Computed values

We ran mBJ on Hf2 K1 La1 O6 [Fm-3m, #225] (at the lattice parameters of KLaTi2O6) (remark: doubtful) and found that its hole effective mass mh* harmonically averaged over directions is 1.465 m_e.
When HfZrCl8 [P2] is calculated with GLLB-SC (remark: doubtful), the hole effective mass mh* harmonically averaged over directions is 1.992 m_e.
We ran PBEsol+D3(BJ) on Al2 As1 Ga1 Sb2 [Imm2, #44] and found that its hole effective mass mh* harmonically averaged over directions is 0.126 m_e.
When 15R-carborundum [R3m, #160] (under biaxial strain of +1% in the (0001) plane, other dimensions fixed) is calculated with GFN1-xTB (tight binding), the hole effective mass mh* harmonically averaged over directions is 0.875 m_e, the strain energy Es is 3.609 meV per atom and the average of the two in-plane principal stresses (tension taken as positive) is 5.011 GPa. As measured, unstrained SiC (phase not stated) has a hole mass of 1 m_e.
When Al4 S1 Se3 [P3m1, #156] is calculated with PBEsol+D3, the hole effective mass mh* harmonically averaged over directions is 0.422 m_e.
We ran DFT (PBEsol) on Al3 As2 P1 [Imm2, #44] (at the lattice parameters of Ga3PAs2) and found that its hole effective mass mh* harmonically averaged over directions is 0.319 m_e.
We ran r2SCAN meta-GGA on Hf2 O8 Ti1 Zr1 [I-42m, #121] (under uniaxial strain of -1% in the [110] direction) and found that its hole effective mass mh* harmonically averaged over directions is 1.670 m_e, its strain energy Es is -0.293 meV per atom and its σ (uniaxial, tension positive) is 0.668 GPa.
We ran PBE+D3(BJ) on S5 Se1 Sn3 [P3m1, #156] and found that its hole effective mass mh* harmonically averaged over directions is 0.550 m_e.
When O4 Ti1 Zr1 [R-3m, #166] (at 5 GPa) is calculated with DFT-LDA, the hole effective mass mh* harmonically averaged over directions is 0.731 m_e.
When Li2 Nb1 O6 Ta1 [R-3, #148] is calculated with DFT (PBEsol), the hole effective mass mh* harmonically averaged over directions is 1.775 m_e.
We ran GLLB-SC on macedonite (lead(II) titanate) (under uniaxial strain of +3% in the [001] direction) and found that its hole effective mass mh* harmonically averaged over directions is 0.587 m_e.
When Br3 Cl3 Cs2 Sn2 [Pmm2, #25] (under biaxial strain of +2.4% in the (001) plane, other dimensions fixed) is calculated with r2SCAN meta-GGA, the hole effective mass mh* harmonically averaged over directions is 0.188 m_e, the strain energy Es is 4.530 meV per atom and the average of the two in-plane principal stresses (tension taken as positive) is 0.736 GPa.
When In1 N3 Sc1 Y1 [P3m1, #156] (under uniaxial strain of -2% in the [0001] direction) is calculated with DFT (PBEsol), the hole effective mass mh* harmonically averaged over directions is 0.569 m_e, the strain energy Es is 4.893 meV per atom and the σ (uniaxial, tension positive) is -5.970 GPa.
When CaSrTi2O6 [Amm2] is calculated with DFT-LDA, the hole effective mass mh* harmonically averaged over directions is 1.171 m_e.
We ran DFT (PBEsol) on Bi4 Pb7 Se13 [C2/m, #12] (uniaxial ε_[100] = +1%, ε⊥ = 0) and found that its hole effective mass mh* harmonically averaged over directions is 1.578 m_e, its strain energy Es is 0.578 meV per atom and its σ (uniaxial, tension positive) is 0.681 GPa.
When Zn2ScAl3O8 [R-3m] is calculated with WC, the hole effective mass mh* harmonically averaged over directions is 1.348 m_e.
When Mg3CdZn2S6 [P3m1] is calculated with DFT (PBE), the hole effective mass mh* harmonically averaged over directions is 0.621 m_e.
When anhydrous lithium hydroxide [P4/nmm, #129] (under biaxial strain of +2% in the (001) plane, other dimensions fixed) is calculated with PBE+D3(BJ), the hole effective mass mh* harmonically averaged over directions is 1.851 m_e, the strain energy Es is 1.212 meV per atom and the average of the two in-plane principal stresses (tension taken as positive) is 1.787 GPa.
When HT-clinoenstatite magnesium metasilicate (ε_biax = +1.5% in the (001) plane) is calculated with DFT (PBEsol), the hole effective mass mh* harmonically averaged over directions is 3.527 m_e.
We ran WC on Be1 Cd3 O4 [I-42m, #121] (remark: doubtful) and found that its hole effective mass mh* harmonically averaged over directions is 1.508 m_e.
We ran DFT (PBE) on a 2D form of Hf3 S4 Se2 and found that its hole effective mass mh* harmonically averaged over directions is 0.219 m_e.
We ran revPBE on Hf2 Pt1 S8 Sn1 [P2/m, #10] (under uniaxial strain of -0.8% in the [100] direction) and found that its hole effective mass mh* harmonically averaged over directions is 0.669 m_e.
When Hg1 S1 Se1 Te2 Zn3 [Cm, #8] is calculated with DFT-LDA, the hole effective mass mh* harmonically averaged over directions is 0.125 m_e.
We ran DFT (PBE) on Ge3 Si11 [Imm2, #44] (under uniaxial strain of -1.5% in the [100] direction) and found that its hole effective mass mh* harmonically averaged over directions is 0.196 m_e.